Simulation summary

formula	case	theory	remark	net spin magnetic moment in charge state 0 [μB]	minimum Si–Si distance across the vacancy (q = 0) [Å]
O vacancy near the interface in ZrO₂/SiO₂/Si(001)	1.7 Å into the a-SiO₂ layer from interface 3, its second interface with ZrO₂, bonded to 2 Si	hybrid DFT (HSE06)	one site in one model	0.00	2.50